Computed values

Crystal  Space group  Functional  Modulus of rigidity (G) [GPa]  Young's modulus E [GPa]
Y2Fe3Ru  R-3m, #166  GGA-PBEsol  49  130
WCoB  Pnma, #62  r2SCAN meta-GGA  214.5  536
Sr3CdFe4O12  I4/mmm, #139  r2SCAN meta-GGA  89.4  228
Ti2Co3RhIn2  Pn-3m  r2SCAN meta-GGA  79  204
dimolybdenum trioxide  R-3c, #167  r2SCAN+U  71  188
WMoO3  R-3  r2SCAN+U  42  116
Mn3TaN4  P-43m  r2SCAN meta-GGA  53  142
Ti6Mo2Mn11  P-6m2  r2SCAN meta-GGA  89  205